Simulation summary

- indium zinc oxide (amorphous, 1 In per 1 Zn), In atom (bonded to 6 O; 3.31 Å from the defect) at interstitial H (charge -1; as a hydroxyl; nearest metals Zn at 2.3 Å, Zn at 2.5 Å, In at 2.8 Å, Zn at 3.3 Å and In at 3.3 Å): DFT-r2SCAN (remark: not checked against measurements; a learned potential made the glass; it may ionize in a larger cell; metals trap two of the electrons, and in HSE06 such forms are almost never as stable as charge +1; without the cell's charged background, about 0.2 eV higher per unit of positive charge; with the core hole its sign may differ) ΔEB(In 1s, initial state) with respect to the pristine-film In average -0.43 eV, initial-state ΔBE(In 1s) vs. the same atom without the defect -0.09 eV
- isolated Sb adatom at the A-type step (square microfacet) of Ag(111): DFT-PBEsol (remark: the same calculation in r2SCAN+rVV10 missed its lab check on barriers) migration barrier on the upper terrace, by hopping 0.082 eV, hopping activation energy along the base of the step 0.432 eV, step-edge crossing barrier for a downward hop, referenced to the adatom at the upper edge 0.673 eV, ES barrier for descent by hopping, E_saddle(step) − E_saddle(terrace) 0.496 eV, Eex for descent of the step (from the upper edge) 0.079 eV, ΔEES for the exchange mechanism, ETS(descent) − ETS(terrace) -0.098 eV
- bare (010) face of alpha-phase MoO3, ligand transfer O* + WOF4 → O-WOF3* + F*, which hands F to a top Mo atom (originally bonded to 6 O), surface area of 1.29 nm² per cell: rev-vdW-DF2//r²SCAN+rVV10 (remark: not checked against measurements; the slab may be too thin) E_ads of the reactant prior to reaction (more negative = stronger binding) -0.46 eV, ΔE from the separated reactants to the product 0.43 eV, reaction energy relative to the separated reactants, at the most favorable site found 0.23 eV
- molybdenum monocarbide in P-6m2, no. 187, substitutional Zn impurity at the C site: optB86b-vdW on r²SCAN geometries (remark: not checked against measurements) solution energy of Zn relative to bulk Zn and diamond 5.63 eV
- Ir(111) surface step H2O(a) → OH(a) + H(a) (1.9 MeCp/nm² preadsorbed), in-plane cell area 1.61 nm²: rev-vdW-DF2 (remark: this method missed its lab check on clean surfaces' barriers) energy barrier for the surface reaction from the adsorbed initial state 0.70 eV, reverse reaction barrier with respect to separately adsorbed products 0.59 eV
- ordered In0.25Al0.75As in P-43m, no. 215, interstitial Cr, ordered alloy: DFT-r2SCAN chromium Bader net charge at a total defect charge of +2 0.88 e, chromium Bader net charge at a total defect charge of +1 0.71 e
- wurtzite GaN in P63mc, B on Ga's site next to Mn on Ga's site, charge 0, spin 2, about C1 symmetry, nucleus: Ga with 4 N at 1.93 to 1.96 Å, 3.28 Å from the atom with the most spin: r²SCAN on HSE06 geometries (remark: the isotropic part lacks core polarization; in a test radical the isotropic part was over 25% off the all-electron value) Fermi contact term for ⁶⁹Ga 17.1 MHz, b(⁶⁹Ga) (axial hf term, A∥ = a + 2b) 1.05 MHz
- In2O3 in the amorphous state, O atom (bonded to 4 In; to 3 In without the defect; 2.72 Å from the defect) at an O vacancy with one H 3.3 Å away (charge -1; as H on metal; the missing O was bonded to 3 In; the metals nearest to the vacant site are In at 1.4 Å, In at 1.9 Å, In at 2.3 Å, In at 3.1 Å and In at 3.8 Å): DFT-r2SCAN (remark: such values missed their lab check; a learned potential made the glass; metals trap two of the electrons, and in HSE06 such forms are almost never as stable as charge +1) C_Q(¹⁷O) 3.72 MHz, quadrupolar asymmetry 0.52